Computed values

| formula | symmetry | case | theory | volume [Å³/atom] |
|---|---|---|---|---|
| GaInSb2 | P3m1 | -1% biaxial strain in the (0001) plane | LDA | 30.2 |
| orthorhombic ordered AlP0.875As0.125 | Pmm2 | - | PBEsol | 20.8 |
| rhombohedral ordered W0.5Mo0.5S2 | R3m | - | PBE+D3(BJ) | 17.3 |
| monoclinic ordered Si2.5Ge0.5N4 | Pm | -2.4% uniaxial strain parallel to [010] | GFN1-xTB (tight binding) | 11.4 |